First-principles data

We ran r2SCAN on the (100) face of orthorhombic Ti2BN (Cmcm) (7.8 Å slab) and found that its avg. NN distance rNN is 1.938 Å, its film thickness measured between the outermost atomic centers is 6.412 Å and its smallest interatomic separation is 1.728 Å.
When the (110) face of monoclinic ReTl2Cl2Br4 (C2/m) (17.2 Å slab) is calculated with HSE06 (remark: not the ground state), the avg. NN distance rNN is 2.641 Å, the film thickness measured between the outermost atomic centers is 15.11 Å and the smallest interatomic separation is 2.344 Å.
When the (100) surface of CaAu2In2 (I4/mmm) (4.3 Å film) is calculated with r2SCAN, the avg. NN distance rNN is 2.864 Å, the film thickness measured between the outermost atomic centers is 3.070 Å and the smallest interatomic separation is 2.825 Å.
When the (100) surface of BeZnSn2As4 (I-4) (11.4 Å film) is calculated with HSE06, the avg. NN distance rNN is 2.392 Å, the film thickness measured between the outermost atomic centers is 11.55 Å and the smallest interatomic separation is 2.238 Å.
We ran PBEsol on the (110) face of tetragonal Fe2GeSi (P4/mmm) (3.9 Å slab) and found that its avg. NN distance rNN is 2.372 Å, its film thickness measured between the outermost atomic centers is 2.601 Å and its smallest interatomic separation is 2.346 Å.
When the (100) face of tetragonal NiFe2W (I-4m2) (7.2 Å slab) is calculated with r2SCAN, the avg. NN distance rNN is 2.493 Å, the film thickness measured between the outermost atomic centers is 5.726 Å and the smallest interatomic separation is 2.437 Å.
When the (100) face of orthorhombic La5Mg6Sr (Immm) (8.3 Å slab) is calculated with r2SCAN, the avg. NN distance rNN is 3.374 Å, the film thickness measured between the outermost atomic centers is 6.188 Å and the smallest interatomic separation is 3.324 Å.
When the (100) face of tetragonal SnPd2U2 (P4/mbm) (7.4 Å slab) is calculated with PBEsol, the avg. NN distance rNN is 2.804 Å, the film thickness measured between the outermost atomic centers is 5.734 Å and the smallest interatomic separation is 2.771 Å.